Computed values

Formula	Case	Functional	Remark	Adsorption energy E_ads (negative = exothermic) [eV]
TaBr5 on the (101) face of low-cristobalite SiO2 bearing 4.9 single silanol groups per nm²	molecularly adsorbed at 0.61 per nm²	rev-vdW-DF2//r2SCAN+rVV10	the same calculation in r2SCAN+rVV10 missed its lab check	-0.88